First-principles data

Si(111) covered by 1 ML H (one per top Si atom), etch step (*Si)GeH(OH)2 + HF(g) → *SiH + GeHF(OH)2(g) (HF breaking the last Ge-Si back bond), A = 1.15 nm² per surface cell; ωB97M-V//r2SCAN+rVV10 (remark: not checked against measurements); initial-state adsorption energy E<sub>ads</sub> (negative values indicate binding): -0.49 eV; reaction energy at infinite separation of both reactants and products: -0.24 eV; ΔE<sub>rxn</sub> (separated reactants → adsorbed products, before desorption): -0.51 eV; desorption energy of the gaseous reaction product: 0.26 eV
a-SiO<sub>2</sub> surface with OH coverage of 4.1 nm⁻², etch step (*O)2Si(OH)2 + H2O(g) → (*O)Si(OH)3 + *OH (H2O breaking the Si-O back bond; once the site has reacted with 1 H2O), Si center with Si-O distances of 1.61, 1.63, 1.63 and 1.63 Å before reaction, 1.63 Å bond cleaved, 1.45 nm² simulation cell; HSE06-D3(BJ)//r2SCAN+rVV10 with a ωB97M-V cluster correction (remark: not checked against measurements; one patch of a glass that a learned potential made; one site of one small amorphous model; the surface is metastable, as it has a lower form); binding energy of the reactant to the surface (negative if bound): -0.72 eV; product energy minus the sum of the isolated reactant energies: -0.18 eV